La$_3$ScSn$_{12}$ (P4/mmm), neutral La-site vacancy (site 1 of 2), 32-atom supercell, referenced to the pure elements
functional: r2SCAN+SOC
remark: doubtful: it includes the strain energy of another functional's geometry
formation energy: 2.9 eV

Sr$_2$TiRuO$_6$ (Fm$\bar{3}$m), K on the Sr site, 1 out of 8
functional: r2SCAN+rVV10
density of states within about 0.4 eV of the Fermi level: 0.184 states/eV per atom
spin polarisation near the Fermi level: -96.74 %
net spin moment of the cell: 9 μB
largest spin moment on one atom: 1.367 μB

Ge4Si (C2/m)
functional: r2SCAN meta-GGA
lattice constant a: 13.18 Å
lattice constant b: 3.977 Å
lattice constant c: 9.735 Å

beta-Ga$_2$O$_3$ (C2/m), Ca on the Ga site (4-fold site), 1 out of 12
functional: HSE12
theoretical widest gap near the Fermi level: 2.331 eV
theoretical gap between filled and empty levels: 2.231 eV
net spin moment of the cell: 1 μB
largest spin moment on one atom: 0.761 μB
measured: undoped Ga2O3 (β, C2/m): band gap = 4.85 eV (approximate)

Zr$_2$TaFe (110) surface (P4mm), 8.8 Å thick film
functional: PBEsol+DMFT
largest lasting moment of a d shell in the paramagnet: 0.565 μB
largest instantaneous moment of a d shell: 1.880 μB
mass enhancement of the quasiparticles: 1.336

Sr$_2$Zn$_2$GeSn (P$\bar{6}$m2)
functional: MACE-MPA-0 (machine-learned potential)
lowest optical phonon at the zone centre (negative if imaginary): 44.07 cm⁻¹

beta-MgMoO4 (C2/m)
functional: r2SCAN meta-GGA
lattice constant a: 10.29 Å
lattice constant b: 9.277 Å
lattice constant c: 7.041 Å
β of the conventional cell: 107.1 °

SrRh$_6$Ge$_3$Si (P$\bar{6}$m2), neutral Rh-site vacancy (5-fold site), 33-atom host supercell
functional: r2SCAN meta-GGA
density of states within about 0.4 eV of the Fermi level: 0.374 states/eV per atom

Nb$_2$PdAl$_3$ (10$\bar{1}$0) surface (P6$_3$/mmc), 9.0 Å thick film
functional: MACE-MPA-0 (machine-learned potential)
surface energy: 1.8 J/m2

ordered Hg$_{0.5}$Mg$_{0.5}$Te (R3m)
functional: r2SCAN meta-GGA
volume: 35 Å³/atom

YO$_2$ (010) surface (C2/m), 5.6 Å thick film
functional: DFT-LDA
remark: doubtful: it includes the strain energy of another functional's geometry
surface energy: 1.6 J/m2

TiWMo2Si8 (P4/mmm, #123), Fe_Mo center, 1 in 8
functional: r2SCAN-L
remark: doubtful: it includes the strain energy of another functional's geometry
substitution energy: 1.5 eV

Ta$_2$Se (P4/nmm)
functional: DFT-LDA
density of states within about 0.2 eV of the Fermi level: 0.660 states/eV per atom

ordered InP$_{0.75}$As$_{0.25}$ (I2$_1$2$_1$2$_1$)
functional: PET-OMAD-S+D3(BJ) (machine-learned potential)
formation energy: -0.1 eV/atom

ZrW$_2$O$_8$, As on the O site (1-fold site) in a sheet, 1 out of 24
functional: GGA-PBEsol
theoretical gap between filled and empty levels: 0.269 eV

La$_6$Co$_2$N (110) surface (C2/m), 7.5 Å thick film
functional: r2SCAN meta-GGA
density of states within about 0.2 eV of the Fermi level: 0.965 states/eV per atom

Ti$_8$CoNi$_3$ (C2/m)
functional: GGA-PBEsol
remark: doubtful: it relaxed to a cell whose proportions differ from the given one's by over 8%
formation energy: -0.3 eV/atom

Lu$_2$ZrO$_5$ (110) surface (Cmcm), 7.6 Å thick film
functional: HSE06 hybrid DFT
theoretical band gap: 5.1 eV

Ba4Ag3Ga (Pmm2), neutral Ba vacancy (next to 6 Ag and 1 Ga), 32-atom cell, from the pure elements
functional: r2SCAN+D4
formation energy: 1.7 eV

PtAg$_3$ (Pm$\bar{3}$m), Al on the Pt site, 1 out of 8
functional: r2SCAN+rVV10
density of states within about 0.4 eV of the Fermi level: 0.248 states/eV per atom

Ti$_3$Ir$_2$Zn$_3$ (P$\bar{6}$2m)
functional: GGA-PBEsol
formation energy: -0.5 eV/atom

InSnI$_3$ (C2/m)
functional: r2SCAN meta-GGA
formation energy: -0.7 eV/atom

SnSiGe2Se8 (C2)
functional: HSE06 hybrid DFT
shear modulus (Hill average): 11.65 GPa
Young's modulus (Hill average): 28.59 GPa
energy of mixing from SnGe3Se8 and SnSi3Se8 in the C2 structure: 1.117 meV/atom
Poisson's ratio (Hill average): 0.227
longitudinal speed of sound in a polycrystal: 2.753 km/s
transverse speed of sound in a polycrystal: 1.636 km/s

FeCo$_3$ (100) surface (I4/mmm), 7.0 Å thick film
functional: GGA-PBEsol
mean distance to the nearest neighbour: 2.417 Å
distance between the film's outermost nuclei: 5.264 Å
shortest distance between two atoms: 2.380 Å